- CoIr8 (I4/mmm), Cu in dilute solid solution: r2SCAN meta-GGA binding energy of Cu with a vacancy 0.03 eV